First-principles data

Ge2As2Te5 in P-3m1, Sb substituting for As, 1 in 8 by vdW-DF-C09 (remark: doubtful: it includes the strain energy of another functional's geometry) → substitutional energy -0.20 eV
tantalum(V) oxide (Ta2O5) in Cmmm, As dopant on a Ta site, 1 of 12 replaced by HSE06 → calculated largest gap near E_F 3.749 eV, calculated HOMO-LUMO energy gap ΔE_HL 3.749 eV [measured: undoped Ta2O5 (phase not stated): band gap 4.0 eV (approximate)]